Simulation summary

Crystal, Space group, System, Method, Result
ZrTe4, P4/mcc, on the lattice of TiTe4, r²SCAN, mean distance to the nearest neighbour 2.876 Å; mean distance from the Zr site to its 8 nearest neighbours 2.981 Å
Cu10InSn, C2/m, "-2.4% biaxial strain in the (010) plane, other dimensions held", r²SCAN, mean distance to the nearest neighbour 2.497 Å; shortest distance from Sn to its first shell of neighbours 2.590 Å; longest distance from Sn to its first shell of neighbours 2.696 Å
SrCa3Pb6Ga2, R3m, on the lattice of SrCa3Mg6Ga2, r²SCAN, mean distance to the nearest neighbour 3.184 Å; mean distance from the Pb site to its 6 nearest neighbours 3.037 Å
In2Ga5P3Bi4, R3m, on the lattice of In2Ga5P3Sb4, r²SCAN, mean distance to the nearest neighbour 2.526 Å; mean distance from the Bi site to its 4 nearest neighbours 2.654 Å
Cu3Si2, R-3m, +2.25% shear strain between [0001] and [1-100], r²SCAN, mean distance to the nearest neighbour 2.456 Å; shortest distance from Cu to its first shell of neighbours 2.446 Å; longest distance from Cu to its first shell of neighbours 2.681 Å
Hf2O, P-3m1, on the lattice of Ti2O, r²SCAN, mean distance to the nearest neighbour 2.142 Å; mean distance from the Hf site to its 3 nearest neighbours 2.142 Å
BSiSbN4, R3, on the lattice of BSiPN4, HSE06, mean distance to the nearest neighbour 1.455 Å; mean distance from the Sb site to its 4 nearest neighbours 1.830 Å
Fe3GaAl2, P4/mmm, "-3.6% biaxial strain in the (001) plane, other dimensions held", PBEsol, mean distance to the nearest neighbour 2.402 Å; shortest distance from Ga to its first shell of neighbours 2.406 Å; longest distance from Ga to its first shell of neighbours 2.406 Å